According to harmonic transition-state theory on optB88-vdW//rev-vdW-DF2, the reaction CH3CH(CH3)OH* → CH3C(CH3)OH* + H* on Ru(0001) precovered with 1.3 cod per nm² (1.59 nm² cell, cod: 1,5-cyclooctadiene) (remark: the same calculation in rev-vdW-DF2 missed its lab check on clean surfaces' barriers; may be too fast, as any rise to the separated fragments isn't counted) has a log10 of the forward rate constant in s⁻¹ (200 °C) of 4.0, a log10 of the forward rate constant in s⁻¹ (300 °C) of 5.5 and a log10 of the forward rate constant in s⁻¹ (400 °C) of 6.6.
According to harmonic transition-state theory on rev-vdW-DF2, the reaction MoH2(Cp)* → MoH(Cp)* + H* on Si-terminated Mo5Si3(110) (remark: this method missed its lab check on barriers) has a log10 of the forward rate constant in s⁻¹ (200 °C) of 13.0, a log10 of the forward rate constant in s⁻¹ (300 °C) of 13.1, a log10 of the forward rate constant in s⁻¹ (400 °C) of 13.1 and a log10 of the backward rate constant in s⁻¹ (300 °C, per site at unit coverages) of 10.3.
According to harmonic transition-state theory on optB88-vdW//rev-vdW-DF2, the bond-breaking step CH<sub>3</sub>CH<sub>2</sub>I* → C<sub>2</sub>H<sub>5</sub>* + I* on iodine-precovered molybdenum (110), 5.3 I nm⁻² (1.12 nm² cell) (remark: the same calculation in rev-vdW-DF2 missed its lab check on clean surfaces' barriers) has a log10 of the forward rate constant in s⁻¹ (200 °C) of 6.9, a log10 of the forward rate constant in s⁻¹ (300 °C) of 7.9 and a log10 of the forward rate constant in s⁻¹ (400 °C) of 8.7.
According to harmonic transition-state theory on RPBE//rev-vdW-DF2, the reaction HBr* → Br* + H* on Si-terminated HfSi(210) (axes b < c < a) (remark: the saddle is mainly another motion than the bond's breaking) has a log10 of the forward rate constant in s⁻¹ (200 °C) of 12.9, a log10 of the forward rate constant in s⁻¹ (300 °C) of 12.9, a log10 of the forward rate constant in s⁻¹ (400 °C) of 12.9, a log10 of the backward rate constant in s⁻¹ (300 °C, per site at unit coverages) of 1.1 and a log10 of the reaction probability per collision from the gas (300 °C) of -0.7.
At the harmonic transition-state theory on rev-vdW-DF2 level, the decomposition of SiBr<sub>2</sub>CH<sub>3</sub>* to CH<sub>3</sub>* + SiBr<sub>2</sub>* on the Si-terminated (10-11) facet of hexagonal-phase MoSi<sub>2</sub> (remark: this method missed its lab check on barriers; only an estimate, as no saddle converged) shows a log10 of the forward rate constant in s⁻¹ (200 °C) of 6.4, a log10 of the forward rate constant in s⁻¹ (300 °C) of 7.4, a log10 of the forward rate constant in s⁻¹ (400 °C) of 8.2 and a log10 of the backward rate constant in s⁻¹ (300 °C, per site at unit coverages) of 3.1.
At the harmonic transition-state theory on rev-vdW-DF2 level, the reaction Co(CO)3(NO)* → Co(CO)2(NO)* + CO* on Si-terminated CoSi2(111) precovered with 5.4 Co per nm² (1.12 nm² cell) (remark: this method missed its lab check on clean surfaces' barriers; an adsorbed state may be short-lived; it may split as it lands; no saddle was found on the path; may be too fast, as any rise to the separated fragments isn't counted) shows a log10 of the forward rate constant in s⁻¹ (200 °C) of 12.6, a log10 of the forward rate constant in s⁻¹ (300 °C) of 12.8 and a log10 of the forward rate constant in s⁻¹ (400 °C) of 12.9.
At the harmonic transition-state theory on r²SCAN+rVV10//rev-vdW-DF2 level, (CH<sub>3</sub>)<sub>3</sub>CNH<sub>2</sub>* → CH<sub>3</sub>C(CH<sub>2</sub>)(CH<sub>3</sub>)NH<sub>2</sub>* + H* on Ir(111) precovered with 2.9 PF<sub>3</sub>/nm² (1.03 nm² cell) (remark: the same calculation in rev-vdW-DF2 missed its lab check on clean surfaces' barriers; may be too fast, as any rise to the separated fragments isn't counted) shows a log10 of the forward rate constant in s⁻¹ (200 °C) of 4.9, a log10 of the forward rate constant in s⁻¹ (300 °C) of 6.2 and a log10 of the forward rate constant in s⁻¹ (400 °C) of 7.1.
According to harmonic transition-state theory on RPBE//rev-vdW-DF2, the reaction Rh(acac)(cod)* → Rh(cod)* + acac* on Rh(211) precovered with 11.2 H per nm² (1.78 nm² cell, acac: acetylacetonate, cod: 1,5-cyclooctadiene) (remark: only an estimate, as no saddle converged; may be too fast, as any rise to the separated fragments isn't counted; the reactant is unbound in this method, so this means little) has a log10 of the forward rate constant in s⁻¹ (200 °C) of 13.0, a log10 of the forward rate constant in s⁻¹ (300 °C) of 13.1 and a log10 of the forward rate constant in s⁻¹ (400 °C) of 13.1.
At the harmonic transition-state theory on r²SCAN+rVV10//rev-vdW-DF2 level, the reaction [CH<sub>3</sub>][N]1[Si]2[N]([CH<sub>3</sub>])[C]12[CH<sub>3</sub>]* → cyclo[C(CH<sub>3</sub>)(NCH<sub>3</sub>)N(CH<sub>3</sub>)Si]* on Ni(111) (remark: the same calculation in rev-vdW-DF2 missed its lab check on barriers; further bonds break past the saddle) shows a log10 of the forward rate constant in s⁻¹ (200 °C) of 3.8, a log10 of the forward rate constant in s⁻¹ (300 °C) of 4.9 and a log10 of the forward rate constant in s⁻¹ (400 °C) of 5.8.
According to harmonic transition-state theory on r²SCAN+rVV10//rev-vdW-DF2, the reaction Al(acac)Cl* → Al(acac)* + Cl* on Al/Cu-terminated θ-CuAl2(101) (acac: acetylacetonate) (remark: the same calculation in rev-vdW-DF2 missed its lab check on barriers) has a log10 of the forward rate constant in s⁻¹ (200 °C) of 8.4, a log10 of the forward rate constant in s⁻¹ (300 °C) of 9.4 and a log10 of the forward rate constant in s⁻¹ (400 °C) of 10.2.
At the harmonic transition-state theory on RPBE//rev-vdW-DF2 level, the dissociation of adsorbed PF into adsorbed F and P on Al/Ru-terminated RuAl(110) shows a log10 of the forward rate constant in s⁻¹ (200 °C) of 11.1, a log10 of the forward rate constant in s⁻¹ (300 °C) of 11.3, a log10 of the forward rate constant in s⁻¹ (400 °C) of 11.4 and a log10 of the backward rate constant in s⁻¹ (300 °C, per site at unit coverages) of 8.2.
According to harmonic transition-state theory on optB88-vdW//rev-vdW-DF2, the reaction Ni(CH3NC(CH3)NCH2)(Me-amd)* → Ni(Me-amd)* + CH3NC(CH3)NCH2* on Ni/Si-terminated NiSi(010) (axes b < a < c) (Me-amd: N,N'-dimethylacetamidinate) (remark: the same calculation in rev-vdW-DF2 missed its lab check on barriers; the surface itself rearranges; the path may rise further; only an estimate, as no saddle converged) has a log10 of the forward rate constant in s⁻¹ (200 °C) of 11.4, a log10 of the forward rate constant in s⁻¹ (300 °C) of 11.5, a log10 of the forward rate constant in s⁻¹ (400 °C) of 11.5 and a log10 of the backward rate constant in s⁻¹ (300 °C, per site at unit coverages) of 2.1.
According to harmonic transition-state theory on RPBE//rev-vdW-DF2, the cleavage of SiHCl<sub>3</sub>* into SiCl<sub>3</sub>* and H* on the (100) face of Co/Si-terminated CoSi predosed with 3.2 Me-amd per square nanometre (1.56 nm² cell, Me-amd: N,N'-dimethylacetamidinate) (remark: the layer has a lower arrangement that the search missed; a lower path may have been missed; the saddle is mainly another motion than the bond's breaking; may be too fast, as any rise to the separated fragments isn't counted) has a log10 of the forward rate constant in s⁻¹ (200 °C) of -10.4, a log10 of the forward rate constant in s⁻¹ (300 °C) of -6.6, a log10 of the forward rate constant in s⁻¹ (400 °C) of -4.0 and a log10 of the reaction probability per collision from the gas (300 °C, if the layer doesn't block it) of -23.4.
At the harmonic transition-state theory on optB88-vdW//rev-vdW-DF2 level, the reaction Al(N(CH3)2)2(iPr-amd)* → Al(N(CH3)2)2* + iPr-amd* on Al-terminated NiAl(100) (iPr-amd: N,N'-diisopropylacetamidinate) (remark: the same calculation in rev-vdW-DF2 missed its lab check on barriers) shows a log10 of the forward rate constant in s⁻¹ (200 °C) of 5.4, a log10 of the forward rate constant in s⁻¹ (300 °C) of 6.8, a log10 of the forward rate constant in s⁻¹ (400 °C) of 7.8, a log10 of the backward rate constant in s⁻¹ (300 °C, per site at unit coverages) of -2.2 and a log10 of the reaction probability per collision from the gas (300 °C) of 0.0.
According to harmonic transition-state theory on rev-vdW-DF2, the reaction AlH3I* → AlH3* + I* on Al-terminated D023-ZrAl3(110) (remark: this method missed its lab check on barriers) has a log10 of the forward rate constant in s⁻¹ (200 °C) of 11.7, a log10 of the forward rate constant in s⁻¹ (300 °C) of 11.8, a log10 of the forward rate constant in s⁻¹ (400 °C) of 11.9 and a log10 of the backward rate constant in s⁻¹ (300 °C, per site at unit coverages) of 8.7.
According to harmonic transition-state theory on RPBE//rev-vdW-DF2, the reaction Al(C2H5)(Cp)* → Al(Cp)* + C2H5* on Al-terminated Ni2Al3(10-11) (remark: an adsorbate's ring lies on the surface, and has nearly left its metal; the barrier may be far too high, as the path may not begin at the reactant's lowest pose) has a log10 of the forward rate constant in s⁻¹ (200 °C) of 4.9, a log10 of the forward rate constant in s⁻¹ (300 °C) of 6.3 and a log10 of the forward rate constant in s⁻¹ (400 °C) of 7.2.
At the harmonic transition-state theory on r²SCAN+rVV10//rev-vdW-DF2 level, the surface reaction cyclo[C(CH<sub>2</sub>)CHCHCHCH]* -> cyclo[C(CH<sub>2</sub>)CCHCHCH]* + H* on Si-terminated ZrSi<sub>2</sub>(021) (cell setting with c < a < b) (remark: the same calculation in rev-vdW-DF2 missed its lab check on barriers) shows a log10 of the forward rate constant in s⁻¹ (200 °C) of 5.0, a log10 of the forward rate constant in s⁻¹ (300 °C) of 6.4, a log10 of the forward rate constant in s⁻¹ (400 °C) of 7.4, a log10 of the backward rate constant in s⁻¹ (300 °C, per site at unit coverages) of 2.5 and a log10 of the reaction probability per collision from the gas (300 °C) of 0.0.
According to harmonic transition-state theory on rev-vdW-DF2, the dissociation of adsorbed Ti(CH<sub>3</sub>)Cl<sub>3</sub> into adsorbed Ti(CH<sub>2</sub>)Cl<sub>3</sub> and H on the Si-terminated (111) surface of C54-phase TiSi<sub>2</sub> with 8.8 preadsorbed Si atoms per nm² (1.36 nm² cell) (remark: this method missed its lab check on clean surfaces' barriers; only an estimate, as no saddle converged; may be too fast, as any rise to the separated fragments isn't counted) has a log10 of the forward rate constant in s⁻¹ (200 °C) of 3.2, a log10 of the forward rate constant in s⁻¹ (300 °C) of 4.7, a log10 of the forward rate constant in s⁻¹ (400 °C) of 5.7 and a log10 of the reaction probability per collision from the gas (300 °C) of -8.1.
At the harmonic transition-state theory on optB88-vdW//rev-vdW-DF2 level, the W(110) surface reaction step WCl<sub>6</sub>(s) + AlH<sub>3</sub>(s) → WCl<sub>5</sub>(s) + AlH<sub>3</sub>Cl(s), with (s) denoting an adsorbed surface species (remark: the same calculation in rev-vdW-DF2 missed its lab check on barriers; close to its periodic image, so may depend on the cell's size; the path may rise further; only an estimate, as no saddle converged; further bonds break past the saddle) shows a log10 of the forward rate constant in s⁻¹ (200 °C, per site at unit coverages) of 6.1, a log10 of the forward rate constant in s⁻¹ (300 °C, per site at unit coverages) of 7.0, a log10 of the forward rate constant in s⁻¹ (400 °C, per site at unit coverages) of 7.6 and a log10 of the backward rate constant in s⁻¹ (300 °C, per site at unit coverages) of -24.9.